| Formula | System | Functional | Remark | Result |
|---|---|---|---|---|
| (110) surface of silicon with every outermost atom terminated by a single hydrogen atom | etch step (*Si)(*SiH)SiF2 + H2O(g) → (*SiH)SiF2(OH) + *SiH (H2O breaking the Si-Si back bond; once the site has reacted with 1 HF), 1.25 nm² cell | transition-state theory on RPBE//r2SCAN+rVV10 | r2SCAN+rVV10 missed its lab check on barriers; a higher saddle may lie on the way | log₁₀[r(1 Torr, 25 °C)/s⁻¹] for reaction from the gas phase (r per free site) -15.3; log₁₀[r(1 Torr, 250 °C)/s⁻¹] for reaction from the gas phase (r per free site) -7.9; log₁₀[r(1 Torr, 600 °C)/s⁻¹] for reaction from the gas phase (r per free site) -3.8 |
| OH-covered a-SiO₂ with 4.1 OH sites per nm² | reaction O-H* + GaMe3 → O-GaMe2* + CH4 (first ligand exchange), 1.45 nm² cell | transition-state theory on r2SCAN+rVV10 | this method missed its lab check on barriers; one patch of a glass that a learned potential made | log10 of the pseudo-first-order rate constant (s⁻¹) for reaction of a free site with the gas at 1 Torr and 300 °C 4.4; log10 of the pseudo-first-order rate constant (s⁻¹) for reaction of a free site with the gas at 1 Torr and 400 °C 3.8; log10(k/s⁻¹) from the adsorbed state at 100 °C 9.2; log10(k/s⁻¹) from the adsorbed state at 200 °C 10.0; log10(k/s⁻¹) from the adsorbed state at 300 °C 10.4; log10(k/s⁻¹) from the adsorbed state at 400 °C 10.8 |
| bare Si(001)-2×1 surface | reaction Si3H8(g) → SiH(SiH3)2* + H* (dissociative adsorption; SiH(SiH3)2 goes to the Ge atom and H to the Si atom) at neighbouring atoms of two dimers in one row (bare Si and bare Ge), 2.36 nm² cell | transition-state theory on RPBE//r2SCAN+rVV10 | r2SCAN+rVV10 missed its lab check on barriers; a state with two lone dangling bonds may have a lower, spin-polarized form | log10 of the gas-surface reaction rate in s⁻¹ per free site at a reactant gas pressure of 1 Torr and 400 °C -3.9; log10 of the gas-surface reaction rate in s⁻¹ per free site at a reactant gas pressure of 1 Torr and 600 °C -2.8; log10 of the gas-surface reaction rate in s⁻¹ per free site at a reactant gas pressure of 1 Torr and 800 °C -2.1; log10 of the gas-surface reaction rate in s⁻¹ per free site at a reactant gas pressure of 1 Torr and 1000 °C -1.6 |